First-principles data

scandium gallium sulfide (ScGaS3) (space group Pnma, No. 62) (at 300 K) was studied in r2SCAN, where its lattice thermal conductivity equals 9.5 W/(m K), its isotopically pure lattice thermal conductivity equals 9.6 W/(m K), its lattice thermal conductivity in 100 nm grains equals 4.8 W/(m K), its lattice thermal diffusivity equals 6.0 mm²/s, its isochoric heat capacity equals 1.60 MJ/(m³ K) and its heat capacity weighted anharmonic linewidth percent of frequency equals 1.2.